First-principles data

reaction Mo(acac)* + H* → Mo* + Hacac* on Mo(321), Hacac: acetylacetone (enol), acac: acetylacetonate by rev-vdW-DF2 (remark: this method missed its lab check; a much lower path may exist; only an estimate, as no saddle converged) => activation energy E_a (reference: reactants adsorbed separately) 2.57 eV
amidine formation on Ru(0001) via Me-amd(ad) + N2H4(ad) → HMe-amd(ad) + NH2NH(ad), HMe-amd: N,N'-dimethylacetamidine, Me-amd: N,N'-dimethylacetamidinate by r²SCAN+rVV10//rev-vdW-DF2 (remark: the same calculation in rev-vdW-DF2 missed its lab check) => activation energy E_a (reference: reactants adsorbed separately) 0.57 eV